Computed values

Q: What does r2SCAN give for a neutral Ni-on-Hf antisite (next to 7 Hf, 4 Ni and 4 Ta) in Hf3TaNi2 (Fmm2) (36-atom cell)?
A: The average outward displacement of the defect's nearest neighbors is -0.052 Å and the largest host-atom relaxation distance is 0.382 Å.